Zr2CN in P4/mmm, Cl dopant on a C site (Cl_C), 1/8 substitution; SevenNet-l3i5 (machine-learned potential); substitution energy E_sub: 0.6 eV